Formula & Space group & Case & Method & Remark & Result \\
\hline
Nb$_{2}$HfSi$_{6}$ & No. 21 & - & MS1 & - & electronic density of states near the Fermi level (within about 0.2 eV) 0.217 states/eV per atom \\
InSnCu$_{2}$Au$_{2}$ & No. 107 & - & PBEsol+D3(BJ) & - & electronic density of states near the Fermi level (within about 0.2 eV) 0.294 states/eV per atom \\
Ir$_{2}$W & No. 63 & - & r2SCAN meta-GGA & - & electronic density of states near the Fermi level (within about 0.2 eV) 0.516 states/eV per atom; free-carrier plasma energy averaged over all directions 4.420 eV; mean ρ$_{0}$ × λ over crystal directions 12.42 10⁻¹⁶ Ω m² \\
ScZn2NiB & P4/mmm & - & HSEsol & - & electronic density of states near the Fermi level (within about 0.2 eV) 0.257 states/eV per atom \\
Hf$_{2}$CAs & No. 194 & - & LDA (VWN) & - & electronic density of states near the Fermi level (within about 0.2 eV) 0.506 states/eV per atom \\
GaRhIrSc & No. 216 & cell parameters taken from ScIrCoGa & r2SCAN meta-GGA & - & electronic density of states near the Fermi level (within about 0.2 eV) 0.116 states/eV per atom \\
Hf$_{6}$N$_{2}$O & No. 162 & - & GGA-PBEsol & - & electronic density of states near the Fermi level (within about 0.2 eV) 0.672 states/eV per atom; Hill-averaged shear modulus G$_{H}$ 110.6 GPa; modulus of elasticity (Hill average) 278.1 GPa; elastic modulus C$_{11}$ 343.2 GPa; elastic modulus C$_{12}$ 111.5 GPa; elastic modulus C$_{13}$ 116.0 GPa \\
CrB$_{4}$ & No. 71 & - & GGA-PBEsol & - & electronic density of states near the Fermi level (within about 0.2 eV) 0.101 states/eV per atom \\
BaCu2Al & R-3m & - & AM05 & - & electronic density of states near the Fermi level (within about 0.2 eV) 0.551 states/eV per atom; ⟨v$_{F}$⟩ 5.393 10⁵ m/s \\
CdBaTe$_{2}$ & No. 119 & cell parameters taken from BaCuTe$_{2}$ & HSE06 hybrid DFT & - & electronic density of states near the Fermi level (within about 0.2 eV) 0.118 states/eV per atom \\
Pt$_{2}$TaS$_{3}$Se$_{3}$ & No. 156 & -1.6% strain applied along the [1-100] axis & rMS-RPBEl & - & electronic density of states near the Fermi level (within about 0.2 eV) 0.228 states/eV per atom \\
NbWSe3Te & P3m1 & - & r2SCAN+D3(BJ) & - & electronic density of states near the Fermi level (within about 0.2 eV) 0.537 states/eV per atom \\
TiTa$_{2}$B$_{6}$ & No. 191 & - & GGA-PBEsol & - & electronic density of states near the Fermi level (within about 0.2 eV) 0.244 states/eV per atom; Hill-averaged shear modulus G$_{H}$ 245.2 GPa; modulus of elasticity (Hill average) 579.3 GPa; elastic modulus C$_{11}$ 654.4 GPa; elastic modulus C$_{12}$ 120.1 GPa; elastic modulus C$_{13}$ 170.5 GPa \\
SnV & No. 191 & - & DFT-LDA & - & electronic density of states near the Fermi level (within about 0.2 eV) 0.842 states/eV per atom \\
Nb$_{8}$TiHf & No. 65 & under biaxial strain of +4.5% in the (010) plane, other dimensions fixed & r2SCAN meta-GGA & - & electronic density of states near the Fermi level (within about 0.2 eV) 1.576 states/eV per atom \\
VZrCSi & No. 164 & cell parameters taken from TiVCSi & HISS & - & electronic density of states near the Fermi level (within about 0.2 eV) 0.276 states/eV per atom \\
TiNbVW & F-43m & -0.75% biaxial strain in the (001) plane & r2SCAN+rVV10 & - & electronic density of states near the Fermi level (within about 0.2 eV) 1.576 states/eV per atom; ⟨v$_{F}$⟩ 3.918 10⁵ m/s; E$_{strained}$ − E$_{unstrained}$ 1.349 meV/atom; half-trace of the in-plane stress tensor (compression negative) -1.925 GPa \\
AlNi$_{2}$Zr & No. 194 & - & SCAN & - & electronic density of states near the Fermi level (within about 0.2 eV) 0.649 states/eV per atom \\
LaHfNi & P4/nmm & - & r2SCAN-L & - & electronic density of states near the Fermi level (within about 0.2 eV) 0.874 states/eV per atom \\
Lu2CoNi3 & R-3m & - & DFT-LDA & - & electronic density of states near the Fermi level (within about 0.2 eV) 1.072 states/eV per atom; spin polarization near the Fermi level -23.70 %; largest on-site spin moment 0.401 μB \\
RhIn6 & P4/mmm & - & r2SCAN meta-GGA & - & electronic density of states near the Fermi level (within about 0.2 eV) 0.443 states/eV per atom \\
CuAuIrTi & No. 47 & cell parameters taken from TiIrRhCu & HSE06 hybrid DFT & - & electronic density of states near the Fermi level (within about 0.2 eV) 0.457 states/eV per atom; ⟨v$_{F}$⟩ 4.416 10⁵ m/s \\
AgTi$_{2}$ & No. 139 & uniaxial [100] strain of +2%, laterally clamped & DFT-LDA & - & electronic density of states near the Fermi level (within about 0.2 eV) 0.782 states/eV per atom; ⟨v$_{F}$⟩ 3.149 10⁵ m/s; E$_{strained}$ − E$_{unstrained}$ 3.764 meV/atom; uniaxial stress σ (positive in tension) 3.927 GPa \\
TiTaGe & No. 189 & cell parameters taken from ZrTiGe & r2SCAN+rVV10 & doubtful: the average over energy may be far from the value at the Fermi level itself, and can even change the other way & electronic density of states near the Fermi level (within about 0.2 eV) 0.765 states/eV per atom \\
AuAl & No. 8 & - & r2SCAN+SOC & - & electronic density of states near the Fermi level (within about 0.2 eV) 0.260 states/eV per atom \\
Ga$_{2}$Cd$_{2}$O$_{5}$ & No. 160 & cell parameters taken from Cd$_{2}$In$_{2}$O$_{5}$ & GGA-PBEsol & - & electronic density of states near the Fermi level (within about 0.2 eV) 0.373 states/eV per atom \\
CaSrBa$_{2}$ & No. 216 & - & GGA-PBEsol & - & electronic density of states near the Fermi level (within about 0.2 eV) 1.558 states/eV per atom; Hill-averaged shear modulus G$_{H}$ 6.82 GPa; modulus of elasticity (Hill average) 17.05 GPa; elastic modulus C$_{11}$ 14.62 GPa; elastic modulus C$_{12}$ 9.74 GPa; elastic modulus C$_{44}$ 13.14 GPa \\
MoTi$_{4}$Nb & No. 156 & - & rMS-RPBEl & - & electronic density of states near the Fermi level (within about 0.2 eV) 1.463 states/eV per atom \\
half-Heusler MgCuSb & F-43m & - & DFT-LDA & - & electronic density of states near the Fermi level (within about 0.2 eV) 0.139 states/eV per atom \\
CsCl-type CoTi & - & (110) plane strained biaxially by +1% & DFT-LDA & - & electronic density of states near the Fermi level (within about 0.2 eV) 1.338 states/eV per atom; ⟨v$_{F}$⟩ 3.206 10⁵ m/s; largest on-site spin moment 0.000 μB \\
TiSc$_{4}$Mg$_{3}$ & No. 123 & - & rVV10 & - & electronic density of states near the Fermi level (within about 0.2 eV) 1.174 states/eV per atom \\
IrNiSi4 & R-3m & - & r2SCAN meta-GGA & - & electronic density of states near the Fermi level (within about 0.2 eV) 0.181 states/eV per atom; free-carrier plasma energy averaged over all directions 5.090 eV; basal-plane Drude plasma energy ħω_p 5.270 eV; Drude ħω_p (c-axis component) 4.710 eV; mean ρ$_{0}$ × λ over crystal directions 17.34 10⁻¹⁶ Ω m²; basal-plane ρλ 16.44 10⁻¹⁶ Ω m² \\